Relaxed structures from a DFT study of Ti in place of Al at the 180° domain wall on (10-10) in wurtzite AlN

They can include metastable forms and reference structures, such as a clean host or a free molecule. Learned potentials proposed many of the starting structures, and made any amorphous part.

The defect with the wall at one place (Al215N216Ti, charge +1), relaxed in r2SCAN+rVV10:
432
Lattice="14.9181 0 0 0 12.4148 0 -0.0006 1.5534 24.2525" pbc="T T T"
N 2.711 2.243 0.938
Al 4.631 2.243 0.943
N 7.683 2.243 0.938
Al 9.603 2.243 0.944
N 12.657 2.243 0.939
Al 14.577 2.243 0.943
N 2.712 5.346 0.938
Al 4.631 5.346 0.943
N 7.683 5.346 0.938
Al 9.603 5.346 0.944
N 12.656 5.346 0.939
Al 14.577 5.347 0.943
Al 14.577 8.45 0.943
N 2.711 8.45 0.938
Al 4.631 8.45 0.943
N 7.683 8.45 0.938
Al 9.603 8.45 0.944
N 12.657 8.45 0.939
N 2.711 11.554 0.938
Al 4.631 11.554 0.943
N 7.683 11.554 0.938
Al 9.603 11.554 0.944
N 12.657 11.554 0.939
Al 14.577 11.554 0.943
N 0.242 0.691 1.811
Al 2.13 0.691 1.798
N 5.214 0.691 1.812
Al 7.102 0.691 1.799
N 10.187 0.691 1.812
Al 12.074 0.691 1.799
N 0.242 3.795 1.811
Al 2.13 3.795 1.799
N 5.214 3.795 1.812
Al 7.102 3.795 1.799
N 10.186 3.795 1.812
Al 12.074 3.795 1.799
N 0.242 6.898 1.811
Al 2.13 6.898 1.799
N 5.214 6.898 1.812
Al 7.102 6.898 1.799
N 10.186 6.898 1.812
Al 12.074 6.898 1.799
N 0.242 10.002 1.811
Al 2.13 10.002 1.798
N 5.214 10.002 1.812
Al 7.101 10.002 1.799
N 10.187 10.002 1.812
Al 12.074 10.002 1.799
N 2.721 0.691 3.6
Al 4.617 0.691 3.606
N 7.693 0.691 3.601
Al 9.589 0.691 3.605
N 12.666 0.691 3.601
Al 14.562 0.692 3.603
N 2.721 3.795 3.6
Al 4.617 3.795 3.606
N 7.693 3.795 3.601
Al 9.589 3.795 3.605
N 12.666 3.795 3.6
Al 14.562 3.796 3.603
N 2.721 6.898 3.6
Al 4.617 6.898 3.606
N 7.693 6.898 3.601
Al 9.589 6.898 3.605
N 12.666 6.898 3.6
Al 14.562 6.897 3.603
N 2.721 10.002 3.601
Al 4.618 10.002 3.606
N 7.693 10.002 3.601
Al 9.589 10.002 3.605
N 12.666 10.002 3.601
Al 14.562 10.001 3.603
N 0.235 2.244 4.494
Al 2.132 2.244 4.484
N 5.207 2.243 4.498
Al 7.103 2.243 4.486
N 10.179 2.243 4.497
Al 12.074 2.244 4.484
N 0.234 5.347 4.497
Al 2.131 5.347 4.486
N 5.206 5.347 4.498
Al 7.103 5.347 4.487
N 10.179 5.347 4.497
Al 12.075 5.347 4.485
N 0.235 8.449 4.494
Al 2.132 8.449 4.484
Al 12.074 8.449 4.484
N 5.207 8.45 4.498
Al 7.103 8.45 4.486
N 10.179 8.45 4.497
N 0.235 11.554 4.494
Al 2.132 11.554 4.483
N 5.207 11.554 4.497
Al 7.103 11.554 4.485
N 10.179 11.554 4.497
Al 12.075 11.554 4.484
N 2.729 2.244 6.285
Al 4.617 2.244 6.294
N 7.698 2.243 6.286
Al 9.585 2.245 6.291
N 12.672 2.244 6.284
Al 14.558 2.248 6.285
N 2.727 5.347 6.286
Al 4.616 5.347 6.294
N 7.699 5.347 6.286
Al 9.586 5.347 6.292
N 12.672 5.347 6.284
Al 14.559 5.347 6.291
N 2.729 8.449 6.285
Al 4.617 8.449 6.294
Al 9.585 8.449 6.291
N 12.672 8.45 6.284
Al 14.558 8.445 6.285
N 7.699 8.45 6.286
N 2.73 11.554 6.285
Al 4.619 11.554 6.293
N 7.699 11.554 6.285
Al 9.585 11.554 6.291
N 12.672 11.554 6.285
Al 14.558 11.554 6.285
N 0.226 0.693 7.148
Al 2.149 0.693 7.14
Al 7.118 0.691 7.149
Al 12.085 0.693 7.142
Al 2.145 3.796 7.149
Al 12.087 3.796 7.148
Al 2.145 6.898 7.149
Al 12.087 6.897 7.148
N 0.226 10 7.148
Al 2.149 10.001 7.14
Al 7.118 10.002 7.149
Al 12.085 10 7.142
N 5.196 0.691 7.163
N 10.167 0.692 7.158
N 0.223 3.795 7.159
N 5.196 3.795 7.162
Al 7.117 3.796 7.151
N 10.168 3.795 7.159
N 0.223 6.899 7.159
N 5.196 6.899 7.162
Al 7.117 6.898 7.151
N 10.168 6.899 7.159
N 5.196 10.002 7.163
N 10.167 10.002 7.158
Al 0.323 0.72 9.007
N 2.235 0.693 9.032
Al 5.304 0.694 9.037
N 7.221 0.69 9.033
Al 10.262 0.697 9.03
N 12.189 0.696 9.027
Al 0.321 3.802 9.031
N 2.239 3.795 9.034
Al 5.298 3.796 9.036
N 7.216 3.795 9.033
Al 10.266 3.798 9.033
N 12.188 3.796 9.03
Al 0.321 6.892 9.031
N 2.239 6.899 9.034
Al 5.298 6.898 9.036
N 7.216 6.899 9.033
Al 10.266 6.896 9.033
N 12.188 6.898 9.03
Al 0.323 9.973 9.007
N 2.235 10.001 9.032
Al 5.304 10 9.037
N 7.221 10.004 9.033
Al 10.262 9.997 9.03
N 12.189 9.997 9.027
Al 2.83 2.247 9.891
N 4.714 2.242 9.908
Al 7.799 2.245 9.894
N 9.688 2.244 9.906
Al 12.763 2.249 9.892
N 14.655 2.244 9.909
Al 2.826 5.347 9.894
N 4.712 5.347 9.908
Al 7.797 5.347 9.895
N 9.686 5.347 9.907
Al 12.766 5.347 9.894
N 14.656 5.347 9.91
Al 2.83 8.446 9.891
Al 7.799 8.449 9.894
N 9.688 8.449 9.906
Al 12.763 8.445 9.892
N 14.655 8.449 9.909
N 4.714 8.452 9.908
Al 2.835 11.554 9.861
N 4.71 11.554 9.91
Al 7.805 11.554 9.894
N 9.699 11.554 9.907
Al 12.73 11.554 9.873
N 14.644 11.554 9.865
N 2.231 2.244 11.695
Al 5.318 2.245 11.7
N 7.211 2.241 11.696
Al 10.279 2.25 11.699
N 12.179 2.248 11.694
Al 0.345 2.282 11.69
Al 0.339 5.347 11.701
N 2.233 5.347 11.695
Al 5.314 5.347 11.7
N 7.208 5.347 11.695
Al 10.281 5.347 11.7
N 12.178 5.347 11.694
Al 0.345 8.412 11.69
Al 5.318 8.449 11.7
Al 10.279 8.444 11.699
N 12.179 8.446 11.694
N 2.231 8.45 11.695
N 7.212 8.453 11.696
Ti 0.294 11.554 11.7
N 2.217 11.554 11.696
Al 5.322 11.554 11.701
N 7.214 11.554 11.695
Al 10.286 11.554 11.7
N 12.209 11.554 11.694
Al 2.826 3.801 12.593
N 4.722 3.794 12.591
Al 7.794 3.797 12.592
N 9.694 3.796 12.593
Al 12.761 3.801 12.594
N 14.662 3.801 12.596
Al 2.826 6.893 12.593
N 4.722 6.9 12.591
Al 7.794 6.897 12.592
N 9.694 6.898 12.593
Al 12.761 6.893 12.594
N 14.663 6.894 12.596
Al 2.834 9.976 12.606
N 4.719 10.005 12.59
Al 7.802 10.002 12.591
N 9.707 10.004 12.591
Al 12.725 9.985 12.602
N 14.655 9.971 12.612
Al 2.834 13.133 12.606
N 4.719 13.104 12.59
Al 7.802 13.107 12.591
N 9.707 13.105 12.591
Al 12.725 13.124 12.602
N 14.655 13.138 12.612
Al 0.337 3.8 14.392
N 2.234 3.795 14.383
Al 5.312 3.796 14.387
N 7.208 3.795 14.383
Al 10.28 3.797 14.388
N 12.179 3.796 14.384
Al 0.337 6.894 14.392
N 2.234 6.9 14.383
Al 5.312 6.898 14.387
N 7.208 6.899 14.383
Al 10.28 6.898 14.388
N 12.179 6.899 14.384
Al 0.344 9.992 14.43
N 2.232 10.003 14.385
Al 5.316 10.003 14.389
N 7.212 10.003 14.381
Al 10.277 10.001 14.394
N 12.18 10.002 14.39
Al 0.344 13.117 14.43
N 2.232 13.106 14.385
Al 5.316 13.107 14.389
N 7.212 13.106 14.381
Al 10.277 13.108 14.394
N 12.18 13.107 14.39
Al 2.827 2.249 15.288
N 4.722 2.242 15.278
Al 7.796 2.245 15.283
N 9.694 2.244 15.281
Al 12.763 2.25 15.289
N 14.663 2.249 15.287
Al 2.824 5.347 15.284
N 4.72 5.347 15.279
Al 7.795 5.347 15.283
N 9.693 5.347 15.281
Al 12.765 5.347 15.286
N 14.664 5.347 15.283
Al 2.827 8.445 15.288
Al 7.796 8.449 15.283
Al 12.763 8.445 15.289
N 14.663 8.445 15.287
N 4.722 8.452 15.278
N 9.694 8.45 15.281
Al 2.83 11.555 15.288
N 4.723 11.555 15.278
Al 7.797 11.555 15.283
N 9.695 11.555 15.282
Al 12.762 11.555 15.29
N 14.665 11.555 15.281
Al 0.335 2.248 17.086
N 2.233 2.244 17.072
Al 5.31 2.244 17.076
N 7.207 2.244 17.071
Al 10.279 2.245 17.078
N 12.178 2.244 17.075
Al 0.335 5.347 17.079
N 2.233 5.348 17.071
Al 5.309 5.348 17.075
N 7.206 5.348 17.071
Al 10.279 5.348 17.077
N 12.178 5.348 17.073
Al 0.336 8.447 17.086
N 2.233 8.451 17.072
Al 5.31 8.451 17.076
N 7.207 8.451 17.071
Al 10.279 8.45 17.078
N 12.178 8.451 17.075
Al 0.335 11.555 17.087
N 2.232 11.555 17.07
Al 5.311 11.555 17.077
N 7.207 11.555 17.07
Al 10.28 11.555 17.08
N 12.179 11.555 17.074
Al 2.823 3.797 17.971
N 4.72 3.795 17.966
Al 7.794 3.796 17.97
N 9.692 3.796 17.969
Al 12.765 3.797 17.974
N 14.664 3.797 17.971
Al 2.823 6.898 17.971
N 4.72 6.9 17.966
Al 7.794 6.899 17.97
N 9.692 6.899 17.969
Al 12.765 6.898 17.974
N 14.664 6.898 17.971
Al 2.823 10.003 17.972
N 4.72 10.003 17.966
Al 7.795 10.003 17.97
N 9.693 10.003 17.968
Al 12.765 10.002 17.974
N 14.664 10.002 17.969
Al 2.823 13.107 17.972
N 4.72 13.106 17.966
Al 7.795 13.107 17.97
N 9.693 13.107 17.968
Al 12.765 13.108 17.974
N 14.664 13.108 17.969
Al 0.333 3.797 19.767
N 2.232 3.796 19.76
Al 5.306 3.796 19.764
N 7.205 3.796 19.759
Al 10.278 3.796 19.765
N 12.177 3.796 19.762
Al 0.333 6.899 19.767
N 2.232 6.899 19.76
Al 5.307 6.899 19.764
N 7.205 6.9 19.759
Al 10.278 6.899 19.765
N 12.177 6.899 19.762
Al 0.333 10.003 19.767
N 2.232 10.003 19.759
Al 5.307 10.003 19.764
N 7.205 10.003 19.759
Al 10.278 10.003 19.766
N 12.178 10.003 19.761
Al 0.333 13.107 19.767
N 2.232 13.107 19.759
Al 5.307 13.107 19.764
N 7.205 13.107 19.759
Al 10.278 13.107 19.766
N 12.178 13.107 19.761
Al 2.824 2.244 20.652
N 4.719 2.244 20.655
Al 7.796 2.244 20.652
N 9.691 2.244 20.656
Al 12.769 2.244 20.654
N 14.664 2.244 20.656
Al 2.824 5.348 20.653
N 4.719 5.348 20.655
Al 7.796 5.348 20.652
N 9.691 5.348 20.656
Al 12.768 5.348 20.654
N 14.664 5.348 20.658
Al 2.824 8.451 20.652
N 4.719 8.451 20.655
Al 7.796 8.451 20.652
N 9.691 8.451 20.656
Al 12.768 8.451 20.654
N 14.664 8.451 20.656
Al 2.824 11.555 20.652
N 4.719 11.555 20.655
Al 7.796 11.555 20.652
N 9.692 11.555 20.656
Al 12.769 11.555 20.654
N 14.664 11.555 20.656
N 2.225 2.244 22.444
N 7.198 2.244 22.444
N 12.17 2.244 22.445
N 2.225 5.348 22.444
N 7.198 5.348 22.444
N 12.17 5.348 22.445
N 2.225 8.452 22.444
N 7.198 8.452 22.444
N 12.17 8.452 22.445
N 2.225 11.555 22.444
N 7.198 11.555 22.444
N 12.17 11.555 22.445
Al 0.337 2.244 22.457
Al 5.31 2.244 22.455
Al 10.282 2.244 22.456
Al 0.337 5.348 22.457
Al 5.31 5.348 22.455
Al 10.282 5.348 22.456
Al 0.337 8.451 22.456
Al 5.31 8.452 22.455
Al 10.282 8.451 22.456
Al 0.337 11.555 22.456
Al 5.31 11.555 22.455
Al 10.282 11.555 22.456
Al 2.809 3.796 23.312
N 4.729 3.796 23.318
Al 7.781 3.796 23.312
N 9.701 3.796 23.318
Al 12.754 3.796 23.313
N 14.674 3.796 23.318
Al 2.809 6.9 23.312
N 4.729 6.9 23.318
Al 7.781 6.9 23.312
N 9.701 6.9 23.318
Al 12.754 6.9 23.313
N 14.674 6.9 23.318
Al 2.809 10.003 23.312
N 4.729 10.004 23.318
Al 7.781 10.003 23.312
N 9.701 10.004 23.318
Al 12.754 10.003 23.313
N 14.674 10.003 23.318
Al 2.809 13.107 23.312
N 4.729 13.107 23.318
Al 7.781 13.107 23.312
N 9.701 13.107 23.318
Al 12.754 13.107 23.313
N 14.674 13.107 23.318

The defect with the wall at one place (Al215N216Ti, charge +1), relaxed in r2SCAN+rVV10:
432
Lattice="14.9181 0 0 0 12.4148 0 -0.0006 1.5534 24.2525" pbc="T T T"
N 2.712 2.243 0.938
Al 4.632 2.243 0.943
N 7.684 2.243 0.939
Al 9.604 2.243 0.944
N 12.657 2.243 0.939
Al 14.577 2.243 0.943
N 2.712 5.346 0.938
Al 4.632 5.346 0.943
N 7.684 5.346 0.939
Al 9.604 5.346 0.944
N 12.657 5.346 0.939
Al 14.577 5.346 0.942
Al 4.632 8.45 0.943
Al 14.577 8.45 0.942
N 2.712 8.45 0.938
N 7.684 8.45 0.939
Al 9.604 8.45 0.943
N 12.657 8.45 0.939
N 2.712 11.554 0.938
Al 4.632 11.554 0.943
N 7.684 11.554 0.939
Al 9.604 11.554 0.943
N 12.657 11.554 0.939
Al 14.577 11.554 0.942
N 0.243 0.691 1.811
Al 2.131 0.691 1.799
N 5.215 0.691 1.812
Al 7.103 0.691 1.8
N 10.187 0.691 1.813
Al 12.075 0.691 1.799
N 0.243 3.795 1.811
Al 2.131 3.795 1.799
N 5.215 3.795 1.812
Al 7.103 3.795 1.8
N 10.187 3.795 1.813
Al 12.075 3.795 1.8
N 0.243 6.898 1.811
Al 2.131 6.898 1.799
N 5.215 6.898 1.812
Al 7.103 6.898 1.8
N 10.187 6.898 1.813
Al 12.075 6.898 1.799
N 0.243 10.002 1.811
Al 2.131 10.002 1.799
N 5.215 10.002 1.812
Al 7.103 10.002 1.8
N 10.187 10.002 1.813
Al 12.075 10.002 1.799
N 2.722 0.691 3.601
Al 4.617 0.691 3.604
N 7.693 0.691 3.601
Al 9.588 0.691 3.604
N 12.667 0.691 3.601
Al 14.562 0.692 3.601
N 2.722 3.795 3.6
Al 4.618 3.795 3.604
N 7.694 3.795 3.601
Al 9.589 3.795 3.604
N 12.667 3.795 3.6
Al 14.562 3.796 3.601
N 2.722 6.898 3.6
Al 4.618 6.898 3.604
N 7.694 6.898 3.601
Al 9.589 6.898 3.604
N 12.667 6.898 3.6
Al 14.562 6.897 3.601
N 2.722 10.002 3.6
Al 4.617 10.002 3.604
N 7.693 10.002 3.601
Al 9.588 10.002 3.604
N 12.667 10.002 3.601
Al 14.562 10.002 3.601
N 0.237 2.244 4.492
Al 2.136 2.244 4.488
N 5.208 2.243 4.497
Al 7.107 2.243 4.491
N 10.18 2.243 4.497
Al 12.078 2.244 4.488
N 0.236 5.347 4.495
Al 2.135 5.347 4.49
N 5.208 5.347 4.497
Al 7.107 5.347 4.492
N 10.18 5.347 4.497
Al 12.079 5.347 4.49
N 0.237 8.449 4.492
Al 2.136 8.449 4.488
Al 12.078 8.449 4.488
N 5.208 8.45 4.497
Al 7.107 8.45 4.491
N 10.18 8.451 4.497
N 0.236 11.554 4.493
Al 2.135 11.554 4.488
N 5.207 11.554 4.497
Al 7.106 11.554 4.49
N 10.18 11.554 4.497
Al 12.078 11.554 4.488
N 2.723 2.245 6.288
Al 4.622 2.245 6.287
N 7.692 2.243 6.289
Al 9.591 2.244 6.288
N 12.667 2.244 6.287
Al 14.565 2.25 6.277
N 2.722 5.347 6.288
Al 4.621 5.347 6.288
N 7.693 5.347 6.289
Al 9.592 5.347 6.287
N 12.667 5.347 6.288
Al 14.565 5.347 6.285
N 2.723 8.449 6.288
Al 4.622 8.448 6.287
Al 9.591 8.45 6.288
N 12.667 8.45 6.287
Al 14.565 8.444 6.277
N 7.692 8.451 6.289
N 2.722 11.554 6.289
Al 4.622 11.554 6.287
N 7.692 11.554 6.289
Al 9.589 11.554 6.287
N 12.667 11.554 6.288
Al 14.564 11.554 6.278
N 0.238 0.694 7.173
Al 2.134 0.694 7.166
N 5.205 0.691 7.186
Al 7.103 0.692 7.175
N 10.178 0.69 7.186
Al 12.07 0.693 7.166
N 0.235 3.795 7.184
Al 2.132 3.797 7.173
N 5.207 3.795 7.186
Al 7.102 3.795 7.176
N 10.179 3.795 7.185
Al 12.073 3.796 7.173
N 0.235 6.899 7.184
Al 2.132 6.897 7.173
N 5.207 6.898 7.186
Al 7.102 6.898 7.176
N 10.179 6.899 7.185
Al 12.073 6.897 7.173
N 0.238 9.999 7.173
Al 2.134 9.999 7.166
N 5.205 10.002 7.186
Al 7.103 10.002 7.175
N 10.178 10.003 7.186
Al 12.07 10.001 7.166
Al 14.551 0.726 8.945
Al 14.551 9.968 8.945
N 2.726 0.694 8.974
Al 4.623 0.695 8.98
N 7.699 0.689 8.975
Al 9.586 0.692 8.981
N 12.675 0.694 8.967
N 2.729 3.796 8.973
Al 4.619 3.797 8.981
N 7.699 3.794 8.974
Al 9.586 3.796 8.979
N 12.674 3.796 8.972
Al 14.56 3.803 8.976
N 2.729 6.898 8.973
Al 4.619 6.897 8.981
N 7.699 6.899 8.974
Al 9.586 6.898 8.979
N 12.674 6.898 8.972
Al 14.56 6.891 8.976
N 2.726 10 8.974
Al 4.623 9.999 8.98
N 7.699 10.005 8.975
Al 9.586 10.002 8.981
N 12.675 10 8.967
N 0.226 2.245 9.846
Al 2.151 2.25 9.838
Al 7.118 2.244 9.841
N 10.169 2.243 9.847
Al 12.084 2.248 9.835
N 0.227 5.347 9.85
Al 2.149 5.347 9.84
N 5.196 5.347 9.85
Al 7.118 5.347 9.841
N 10.168 5.347 9.847
Al 12.085 5.347 9.839
N 0.226 8.449 9.846
Al 2.151 8.444 9.838
Al 12.084 8.446 9.835
Al 7.118 8.45 9.841
N 10.169 8.451 9.847
N 0.22 11.554 9.801
Al 2.174 11.554 9.813
Al 7.114 11.554 9.839
Al 12.09 11.554 9.822
N 5.195 2.243 9.851
N 5.195 8.45 9.851
N 5.186 11.554 9.854
N 10.181 11.554 9.851
N 2.237 2.247 11.722
Al 5.301 2.243 11.727
N 7.219 2.24 11.721
Al 10.264 2.25 11.722
N 12.189 2.25 11.716
Al 0.326 2.285 11.718
Al 0.324 5.347 11.726
N 2.243 5.347 11.721
Al 5.299 5.347 11.726
N 7.217 5.347 11.72
Al 10.263 5.347 11.724
N 12.185 5.347 11.718
Al 0.326 8.409 11.718
N 2.237 8.447 11.722
Al 10.264 8.445 11.722
N 12.189 8.444 11.716
Al 5.301 8.451 11.727
N 7.219 8.455 11.721
Ti 0.252 11.555 11.707
N 2.197 11.554 11.725
Al 5.309 11.555 11.73
N 7.221 11.555 11.719
Al 10.281 11.555 11.722
N 12.247 11.555 11.709
Al 2.83 3.801 12.589
N 4.714 3.793 12.595
Al 7.797 3.796 12.586
N 9.685 3.795 12.595
Al 12.764 3.803 12.588
N 14.654 3.805 12.601
Al 2.83 6.893 12.589
N 4.714 6.901 12.595
Al 7.797 6.898 12.586
N 9.685 6.899 12.595
Al 12.764 6.891 12.588
N 14.654 6.889 12.601
Al 2.825 9.978 12.603
N 4.702 10.008 12.592
Al 7.807 10.004 12.584
N 9.703 10.006 12.593
Al 12.734 9.98 12.599
N 14.65 9.958 12.618
Al 2.825 13.131 12.603
N 4.702 13.101 12.592
Al 7.807 13.105 12.584
N 9.703 13.103 12.593
Al 12.734 13.129 12.599
N 14.65 13.152 12.618
Al 0.338 3.801 14.398
N 2.233 3.795 14.384
Al 5.314 3.796 14.392
N 7.207 3.795 14.383
Al 10.281 3.797 14.392
N 12.178 3.796 14.384
Al 0.338 6.894 14.398
N 2.233 6.9 14.384
Al 5.314 6.898 14.392
N 7.207 6.899 14.383
Al 10.281 6.898 14.392
N 12.178 6.899 14.384
Al 0.344 9.991 14.434
N 2.231 10.002 14.388
Al 5.316 10.003 14.392
N 7.21 10.003 14.379
Al 10.279 10.002 14.398
N 12.179 10.002 14.389
Al 0.344 13.119 14.434
N 2.231 13.107 14.388
Al 5.316 13.106 14.392
N 7.21 13.106 14.379
Al 10.279 13.108 14.398
N 12.179 13.107 14.389
Al 2.825 2.25 15.288
N 4.721 2.242 15.278
Al 7.793 2.245 15.281
N 9.693 2.244 15.281
Al 12.761 2.25 15.289
N 14.662 2.251 15.29
Al 2.822 5.347 15.284
N 4.719 5.347 15.279
Al 7.793 5.347 15.281
N 9.692 5.347 15.28
Al 12.763 5.347 15.284
N 14.663 5.347 15.285
Al 2.825 8.445 15.288
Al 7.793 8.45 15.281
Al 12.761 8.444 15.289
N 14.662 8.444 15.29
N 4.721 8.452 15.278
N 9.693 8.451 15.281
Al 2.827 11.555 15.288
N 4.721 11.555 15.278
Al 7.794 11.555 15.281
N 9.694 11.555 15.281
Al 12.761 11.555 15.289
N 14.664 11.555 15.281
Al 0.335 2.248 17.087
N 2.232 2.244 17.073
Al 5.31 2.244 17.077
N 7.206 2.243 17.07
Al 10.278 2.245 17.079
N 12.177 2.244 17.075
Al 0.335 5.348 17.081
N 2.232 5.348 17.072
Al 5.309 5.348 17.076
N 7.206 5.348 17.071
Al 10.279 5.347 17.077
N 12.177 5.348 17.073
Al 0.335 8.446 17.087
N 2.232 8.451 17.073
Al 5.31 8.451 17.077
N 7.206 8.452 17.07
Al 10.278 8.45 17.079
N 12.177 8.451 17.075
Al 0.335 11.555 17.087
N 2.232 11.555 17.072
Al 5.31 11.555 17.078
N 7.207 11.555 17.07
Al 10.279 11.555 17.08
N 12.178 11.555 17.074
Al 2.822 3.797 17.972
N 4.719 3.795 17.967
Al 7.793 3.796 17.97
N 9.691 3.796 17.968
Al 12.765 3.797 17.974
N 14.663 3.798 17.973
Al 2.822 6.898 17.972
N 4.719 6.9 17.967
Al 7.793 6.899 17.97
N 9.691 6.899 17.968
Al 12.765 6.898 17.974
N 14.663 6.898 17.972
Al 2.823 10.002 17.972
N 4.719 10.003 17.966
Al 7.794 10.003 17.97
N 9.692 10.003 17.968
Al 12.765 10.002 17.973
N 14.664 10.002 17.969
Al 2.823 13.107 17.972
N 4.719 13.106 17.966
Al 7.794 13.107 17.97
N 9.692 13.107 17.968
Al 12.765 13.108 17.973
N 14.664 13.107 17.969
Al 0.333 3.797 19.768
N 2.232 3.796 19.76
Al 5.306 3.796 19.764
N 7.205 3.796 19.759
Al 10.278 3.796 19.765
N 12.177 3.796 19.762
Al 0.333 6.898 19.768
N 2.232 6.899 19.76
Al 5.306 6.899 19.764
N 7.205 6.9 19.759
Al 10.278 6.899 19.765
N 12.177 6.899 19.762
Al 0.333 10.003 19.767
N 2.232 10.003 19.76
Al 5.307 10.003 19.764
N 7.205 10.003 19.759
Al 10.278 10.003 19.766
N 12.177 10.003 19.761
Al 0.333 13.107 19.767
N 2.232 13.107 19.76
Al 5.307 13.107 19.764
N 7.205 13.107 19.759
Al 10.278 13.107 19.766
N 12.177 13.107 19.761
Al 2.824 2.244 20.653
N 4.719 2.244 20.655
Al 7.796 2.244 20.652
N 9.691 2.244 20.656
Al 12.768 2.244 20.654
N 14.664 2.244 20.657
Al 2.824 5.348 20.653
N 4.719 5.348 20.655
Al 7.796 5.348 20.652
N 9.691 5.348 20.656
Al 12.768 5.348 20.654
N 14.664 5.348 20.658
Al 2.824 8.451 20.653
N 4.719 8.451 20.655
Al 7.796 8.451 20.652
N 9.691 8.451 20.656
Al 12.768 8.451 20.654
N 14.664 8.451 20.657
Al 2.824 11.555 20.653
N 4.719 11.555 20.655
Al 7.796 11.555 20.652
N 9.691 11.555 20.656
Al 12.768 11.555 20.654
N 14.664 11.555 20.656
N 2.225 2.244 22.444
N 7.198 2.244 22.444
N 12.17 2.244 22.445
N 2.225 5.348 22.445
N 7.198 5.348 22.444
N 12.17 5.348 22.446
N 2.225 8.452 22.444
N 7.198 8.452 22.444
N 12.17 8.452 22.445
N 2.225 11.555 22.444
N 7.198 11.555 22.444
N 12.17 11.555 22.445
Al 0.338 2.244 22.457
Al 5.31 2.244 22.455
Al 10.282 2.244 22.456
Al 0.338 5.348 22.457
Al 5.311 5.348 22.455
Al 10.282 5.348 22.456
Al 0.338 8.451 22.456
Al 5.311 8.451 22.455
Al 10.282 8.451 22.456
Al 0.337 11.555 22.456
Al 5.31 11.555 22.455
Al 10.282 11.555 22.456
Al 2.809 3.796 23.313
N 4.729 3.796 23.317
Al 7.781 3.796 23.313
N 9.701 3.796 23.319
Al 12.754 3.796 23.313
N 14.674 3.796 23.318
Al 2.809 6.9 23.312
N 4.729 6.9 23.317
Al 7.781 6.9 23.313
N 9.701 6.9 23.318
Al 12.754 6.9 23.313
N 14.674 6.9 23.318
Al 2.809 10.003 23.312
N 4.729 10.003 23.317
Al 7.781 10.003 23.313
N 9.701 10.003 23.318
Al 12.754 10.003 23.313
N 14.674 10.003 23.318
Al 2.809 13.107 23.313
N 4.729 13.107 23.317
Al 7.781 13.107 23.313
N 9.701 13.107 23.318
Al 12.754 13.107 23.313
N 14.674 13.107 23.318
